DFT results

r²SCAN with HSE06 band edges gives N on O's site in ScIn(BO3)2 (R-3) (in the growth that favours it most) (remark: further charges may be stable) a formation energy with Fermi level in mid gap of 2.42 eV.
r²SCAN with HSE06 band edges gives a F dopant on an O site (F<sub>O</sub>) in In<sub>2</sub>MoO<sub>6</sub> (P4<sub>2</sub>/mnm, no. 136) (site 4f at 0.28 0.28 0, in the growth that favours it most) (remark: further charges may be stable; Its formation energy is below zero at every Fermi level, so either the crystal takes up this defect in bulk, or a competing phase that would limit it isn't listed) a formation energy with Fermi level in mid gap of -1.59 eV.
r²SCAN with HSE06 band edges predicts that a Ca dopant on an Ag site (Ca<sub>Ag</sub>) in Ag<sub>2</sub>SO<sub>3</sub> (P2<sub>1</sub>/c, no. 14) (site 4e at 0.07 0.02 0.2, in the growth that favours it most) (remark: further charges may be stable) has a formation energy with Fermi level in mid gap of 2.80 eV.
r²SCAN with HSE06 band edges gives a S dopant on an O site (S<sub>O</sub>) in clinocervantite (SbO<sub>2</sub>) (site 8f at 0.19 0.45 0.68, in the growth that favours it most) a formation energy with Fermi level in mid gap of 1.82 eV.